Calculated properties

## W-site Hf next to a Se-site O in an unsupported 2H-WSe2 monolayer
dielectric-dependent range-separated hybrid r2SCAN results
remark: a charge is only barely stable
most stable charge state for E_F at midgap: -1 e
upper end of the range of stable charges: 1 e
lowest stable charge state: -2 e

## rhenium adatom on a free-standing trigonal-prismatic (2H) WS2 monolayer
rev-vdW-DF2 results
most stable charge state for E_F at midgap: 0.00 e

## iodine adatom on a free-standing trigonal-prismatic (2H) MoSe2 monolayer
HSE06 results
remark: a charge is only barely stable
most stable charge state for E_F at midgap: 0.00 e
upper end of the range of stable charges: 1 e
lowest stable charge state: -1 e